DFT results

wz-GaN with O impurities on 6.25% of anion lattice sites, compensated by vacancies on 2.08% of cation lattice sites, Ga47N45O3 supercell, cell shape and volume relaxed to zero stress by PBEsol (remark: not checked against measurements) → c-axis longitudinal acoustic velocity with piezoelectric stiffening 7.78 km/s
wurtzite-phase GaN in which 2.08% vacancies on the cation sublattice are compensated by 2.08% vacancies on the nitrogen sublattice, Ga47N47 supercell, cell shape and volume relaxed to zero stress by r²SCAN (remark: not checked against measurements) → c-axis longitudinal acoustic velocity with piezoelectric stiffening 7.84 km/s
(Ca, Ti)-codoped w-AlN with Ca on 8.33% and Ti on 8.33% of cation sites, (0001) film, biaxial strain ε = +3%, one quasi-random cation arrangement in an Al40Ca4Ti4N48 cell by r2SCAN+rVV10 (remark: not checked against measurements) → c-axis longitudinal acoustic velocity with piezoelectric stiffening 9.29 km/s